First-principles data

| Crystal | Space group | System | Theory | Remark | Result |
|---|---|---|---|---|---|
| tetragonal ordered Ge$_{0.75}$Sn$_{0.25}$Se$_{0.5}$Te$_{0.5}$ | P4mm, no. 99 | +1.6% uniaxial strain along [110] | PET-OMat-S (machine-learned potential) | - | strain energy per atom 2.221 meV atom⁻¹; uniaxial stress (tension positive) 1.650 GPa |
| orthorhombic TaW$_{3}$Mo$_{4}$Ru$_{4}$Pt$_{4}$ | Immm, no. 71 | -1.5% biaxial strain in the (001) plane | DFT-PBEsol | doubtful | strain energy per atom 11.11 meV atom⁻¹ |
| rhombohedral Ni$_{2}$AuSn$_{4}$ | R-3m, no. 166 | +2.4% biaxial strain in the (11-20) plane | PET-MAD-S 1.6 (machine-learned potential) | - | strain energy per atom 10.20 meV atom⁻¹; half-trace of the in-plane stress tensor (compression negative) 3.300 GPa |
| cubic Fe$_{6}$PtPd | Fm-3m, no. 225 | +0.5% uniaxial strain along [001] | DFT-PBEsol | - | strain energy per atom 0.043 meV atom⁻¹; uniaxial stress (tension positive) 0.294 GPa |
| cubic Cr$_{3}$Ge | Fm-3m, no. 225 | +1% biaxial strain in the (111) plane, other dimensions held | PET-OMat-S (machine-learned potential) | - | strain energy per atom 2.338 meV atom⁻¹; half-trace of the in-plane stress tensor (compression negative) 2.944 GPa |
| cubic strontium stannate | Pm-3m, no. 221 | +3% biaxial strain in the (111) plane | BLYP+D3(BJ) | - | strain energy per atom 20.02 meV atom⁻¹; half-trace of the in-plane stress tensor (compression negative) 7.278 GPa |
| monoclinic CuBiO$_{2}$ | P2$_{1}$/m, no. 11 | -2.25% biaxial strain in the (001) plane | PET-OMAD-S (machine-learned potential) | - | strain energy per atom 4.330 meV atom⁻¹; half-trace of the in-plane stress tensor (compression negative) -1.848 GPa |
| MnB4 | Pnnm | +2.25% uniaxial strain along [100], other dimensions held | PET-OMat-S (machine-learned potential) | - | strain energy per atom 5.314 meV atom⁻¹; uniaxial stress (tension positive) 10.45 GPa |
| rhombohedral ordered Sn$_{0.5}$Si$_{3.5}$Ge$_{3}$C | R3m, no. 160 | -1.6% biaxial strain in the (0001) plane | DFT (r2SCAN) | - | strain energy per atom 7.168 meV atom⁻¹; half-trace of the in-plane stress tensor (compression negative) -3.721 GPa |
| tetragonal Fe$_{5}$RhPt$_{2}$ | I4/mmm, no. 139 | +2% biaxial strain in the (001) plane | MACE-MPA-0 (machine-learned potential) | - | strain energy per atom 3.568 meV atom⁻¹; half-trace of the in-plane stress tensor (compression negative) 1.941 GPa |
| B1 yttrium nitride | - | +1.5% uniaxial strain along [001], other dimensions held | MACE-MPA-0 (machine-learned potential) | - | strain energy per atom 3.032 meV atom⁻¹; uniaxial stress (tension positive) 4.254 GPa |
| hexagonal Hg$_{3}$S$_{2}$Se | P6$_{3}$mc, no. 186 | +3% biaxial strain in the (0001) plane, other dimensions held | Stillinger-Weber (force field) | - | strain energy per atom 20.02 meV atom⁻¹; half-trace of the in-plane stress tensor (compression negative) 3.888 GPa |
| post-perovskite ferric oxide | - | -1.2% biaxial strain in the (010) plane | DFT-PBEsol | doubtful | strain energy per atom 2.906 meV atom⁻¹; half-trace of the in-plane stress tensor (compression negative) -4.442 GPa |
| cubic zinc gallium selenide (ZnGa$_{2}$Se$_{4}$) | Fd-3m, no. 227 | -4.5% uniaxial strain along [110] | N12 | - | strain energy per atom 11.97 meV atom⁻¹; uniaxial stress (tension positive) -3.936 GPa |
| rock-salt tin selenide | - | +2.25% biaxial strain in the (111) plane, other dimensions held | WC | - | strain energy per atom 9.260 meV atom⁻¹; half-trace of the in-plane stress tensor (compression negative) 2.597 GPa |
| monoclinic FePt$_{5}$ | C2/m, no. 12 | +2% biaxial strain in the (100) plane | MEAM (force field) | - | strain energy per atom 7.756 meV atom⁻¹; half-trace of the in-plane stress tensor (compression negative) 4.048 GPa |
| rhombohedral V$_{3}$Cr$_{4}$ | R-3, no. 148 | +1% uniaxial strain along [0001] | MACE-MPA-0 (machine-learned potential) | - | strain energy per atom 0.680 meV atom⁻¹; uniaxial stress (tension positive) 1.752 GPa |
| orthorhombic HfRhP | Pnma, no. 62 | +1.5% biaxial strain in the (001) plane | SevenNet-0 (machine-learned potential) | - | strain energy per atom 2.651 meV atom⁻¹; half-trace of the in-plane stress tensor (compression negative) 1.844 GPa |
| tetragonal Co$_{3}$Pt | I4/mmm, no. 139 | -4.5% uniaxial strain along [001] | MEAM (force field) | - | strain energy per atom 13.34 meV atom⁻¹; uniaxial stress (tension positive) -10.19 GPa |
| tetragonal potassium hexabromoplatinate(IV) (K$_{2}$PtBr$_{6}$) | P4/mnc, no. 128 | +1.5% biaxial strain in the (001) plane | PET-OMAD-S (machine-learned potential) | - | strain energy per atom 0.612 meV atom⁻¹; half-trace of the in-plane stress tensor (compression negative) 0.205 GPa |
| BaFeS2O8 | P-3m1 | +0.75% uniaxial strain along [0001] | PET-OMat-S (machine-learned potential) | - | strain energy per atom 0.125 meV atom⁻¹; uniaxial stress (tension positive) 0.374 GPa |
| TiHf2NbO8 | Cm | -1.2% uniaxial strain along [001] | DFT (r2SCAN) | - | strain energy per atom 1.567 meV atom⁻¹; uniaxial stress (tension positive) -2.913 GPa |
| trigonal ordered Al$_{0.5}$Ga$_{0.5}$N | P3m1, no. 156 | +1.2% uniaxial strain along [11-20] | MACE-MPA-0+D3(BJ) (machine-learned potential) | - | strain energy per atom 1.298 meV atom⁻¹; uniaxial stress (tension positive) 3.150 GPa |
| CaMg2Ir | Cmcm | -0.5% biaxial strain in the (001) plane | PET-OMAD-S (machine-learned potential) | - | strain energy per atom 0.336 meV atom⁻¹; half-trace of the in-plane stress tensor (compression negative) -0.478 GPa |